- isolated slab with 8 metal-atom layers built from bulk P42/nmc Hf₀.₅Zr₀.₅O₂ in the (100) orientation, orientation referred to a 3.6 Å × 3.6 Å × 5.2 Å cell, cation planes alternately Hf and Zr, 3 surface O replaced 1:1 with NH per 37 Å² on each face: r2SCAN+rVV10 (remark: not checked against measurements; the bare film is only metastable; it may have no barrier to the lower form; only metastable) energy change from the bare film (per O replaced by NH, taking up NH3 and giving off H2O, negative if favorable) 0.881 eV
- isolated slab with 3 metal-atom layers built from bulk P42/nmc HfO₂ in the (101) orientation, 4 O removed from each face of the 45 Å² slab cell with 2 F added for each one, indexed using cell edges of 3.6, 3.6 and 5.2 Å: r2SCAN on r2SCAN+rVV10 geometries (remark: not checked against measurements; the bare film is only metastable; it may have no barrier to the lower form; only metastable) energy change from the bare film (per O replaced by 2 F, taking up HF and giving off H2O, negative if favorable) -1.460 eV
- polar o-phase (Pca21) ZrO₂ (100) film with 6 layers of metal ions and vacuum on both sides, P ∥ c, 2 HF(ads) per face, 26 Å² cell: HSE06 on r2SCAN+rVV10 geometries (remark: not checked against measurements; the bare film is only metastable) energy change from the bare film (per HF taken up, negative if favorable) -1.743 eV
- isolated Al₂O₃(001) slab of 6 cation layers built from the θ phase (C2/m), indexing cell 11.8 × 2.9 × 5.6 Å, surface cell 2×1, HCl coverage per face: 2 per 34 Å²: r2SCAN+rVV10 (remark: not checked against measurements) energy change from the bare film (per HCl taken up, negative if favorable) -2.405 eV
- (0001) slab in vacuum with 6 cation layers cleaved from bulk wurtzite AlN (space group P6_3mc), 2 by 2 cell, the positive face taking up 4 F⁻ and the negative face the same number of H⁺ for every 33 Å²: PBEsol on r2SCAN+rVV10 geometries (remark: not checked against measurements; unsure, as the film's gap is nearly or fully closed in r2SCAN+rVV10; includes the effect of the field from its faces' net charge; the bare film is only metastable) energy change from the bare film (per pair of charges put on the faces, taking up HF, negative if favorable) -3.674 eV
- (0001) slab in vacuum with 6 cation layers cleaved from bulk wurtzite ZnO (space group P6_3mc), 2 by 2 cell, the positive face taking up 1 F⁻ and the negative face the same number of H⁺ for every 36 Å²: LDA on r2SCAN+rVV10 geometries (remark: not checked against measurements; unsure, as the film's gap is nearly or fully closed in r2SCAN+rVV10; includes the effect of the field from its faces' net charge; the bare film is only metastable) energy change from the bare film (per pair of charges put on the faces, taking up HF, negative if favorable) -3.522 eV